Computed values

- Ag₂GeMg₂₉O₃₂ (space group Cmmm, No. 65): r2SCAN meta-GGA formation enthalpy -2.71 eV/atom
- Y6IrO12 (space group R-3): r2SCAN meta-GGA D_calc 5.95 g cm⁻³, ΔE vs. competing phases -24 meV atom⁻¹, crystal binding energy relative to isolated atoms 6.73 eV/atom
- La₅Si₃ (space group I4/mcm, No. 140), (001) surface plane: r2SCAN meta-GGA E_vac − E_F 3.15 eV
- AgGa₁₄InO₂₄ (space group P1, No. 1): r2SCANh computed bandgap 1.45 eV